Simulation summary

TaClF8 (Pcca, #54) by r²SCAN+rVV10 → ΔE(VB1–VB2) 0.00 eV
CrAlSi (Fdd2, #43) by DFT (r2SCAN) → μ_Cr 1.14 μ_B, μ_Al -0.05 μ_B, μ_Si -0.09 μ_B